DFT results

[r²SCAN] La4Al2O9 [P21/c], (20-1) surface, ending in AlO2 over La4O5, from the bulk band edges: valence band maximum below the vacuum level = 5.32 eV
[r²SCAN] WY6O12 [R-3], V_O⁰ defect, Wyckoff position 18f (0.04, 0.18, 0.89), in the O-rich limit: energy of formation = 6.12 eV
[DD-RSH-CAM] CdMgSe2 [P3m1], Cd_Se defect, site 1a: 0 0 0.63: (2+/+) double donor level above the valence band = 2.28 eV, (2+/+) double donor level below the conduction band = 0.81 eV, (+/0) donor level above the valence band = 2.37 eV, (+/0) donor level below the conduction band = 0.72 eV
[r2SCAN+U] Fe2BP3O12 [P63/m], (10-12) surface, ending in O over half a plane of O, half a plane of O, half a plane of O, P, P, Fe and 2 O: surface formation energy = 0.90 J/m^2